Crystal & Space group & System & Functional & Remark & Result \\
\hline
Au2 Fe1 Mn5 N2 & I4/mmm & - & DFT-r2SCAN & - & density of states within about 0.2 eV of the Fermi energy 0.288 states/eV per atom; spin polarization ratio near the Fermi energy -40.57 %; highest spin moment of any atom 3.673 μ_B \\
Al1 La1 O1 & P4/nmm & - & MACE-MPA-0 (machine-learned potential) & - & lowest zone-centre optic mode frequency (negative when imaginary) -37.56 cm-1 \\
SrNiPdSi & R3m & - & SCAN & doubtful: it includes the strain energy of another functional's geometry & E_f -0.61 eV/atom \\
Ti2FeAuCo2Al2 & P-4m2 & - & WC & not the ground state & density of states within about 0.2 eV of the Fermi energy 0.570 states/eV per atom; spin polarization ratio near the Fermi energy 14.21 %; highest spin moment of any atom 1.035 μ_B \\
Hf3 Rh4 V1 & I4/mmm & - & HISS & - & net magnetic moment μ 0.36 μB per atom \\
LaFeCuAl5 & Imm2 & +6.75% shear strain between [001] and [010] & DFT-HSE06 & - & density of states within about 0.2 eV of the Fermi energy 0.345 states/eV per atom; strain energy 13.79 meV per atom; shear stress τ 3.707 GPa \\
Ga4STe5 & C2/m & - & DFT-HSE06 & - & E_f -0.20 eV/atom \\
Ti3Co2Cu3 & P-62m & - & DFT-r2SCAN & - & mean atomic volume 13.2 Å³ per atom \\